According to WC, ordered AlSe₀.₅S₀.₅ (P2/m, no. 10) (remark: doubtful: it includes the strain energy of another functional's geometry) has an energy of formation of -0.71 eV per atom.
According to PBEsol, the Y-Ti-Ag compound YTiAg₄ (Cmmm, no. 65) has an energy of formation of -0.13 eV per atom.
At the LDA level, Nb8Cu3Ag (I4mm) (remark: doubtful: it includes the strain energy of another functional's geometry) shows an energy of formation of 0.09 eV per atom.
At the PBEsol level, CaPd₃B (calcium palladium boride) (P4mm, no. 99) shows an energy of formation of -0.56 eV per atom.
At the LAK level, Sr₂AlNbO₆ (strontium aluminum niobium oxide) (Fm3̄m, no. 225) shows an energy of formation of -3.28 eV per atom.
At the SevenNet-0 (machine-learned potential) level, the Ni-Cu-In compound Ni₂CuIn (I4/mmm, no. 139) shows an energy of formation of -0.08 eV per atom.
At the OFR2 level, CaCs₂Cl₂I₂ (I4/mmm, no. 139) shows an energy of formation of -2.15 eV per atom.
According to MS2, Ca₄H₅F₃ (P4̄3m, no. 215) has an energy of formation of -1.86 eV per atom.
According to OFR2, TiWPtAl3 (Amm2) has an energy of formation of -0.49 eV per atom.
According to LDA, SrBaNBr (R3m, no. 160) has an energy of formation of -1.55 eV per atom.
According to HSE06, the La-Y-Pt-Zn compound LaYPtZn (Amm2, no. 38) has an energy of formation of -0.81 eV per atom.
At the LDA+SOC level, the Pd-Au-Zn compound Pd₃AuZn₄ (P4/mmm, no. 123) (remark: doubtful: it includes the strain energy of another functional's geometry) shows an energy of formation of -0.47 eV per atom.